## tetragonal GaAuZr4 (space group P4/mcc)
PBEsol results
compression modulus: 125 GPa

## tetragonal Co4CaAs2 (space group P42/mnm)
HISS results
remark: doubtful: the cells may be in different spin or electronic states, so their differences needn't come from the stated change
maximum site-projected spin moment: 1.893 μB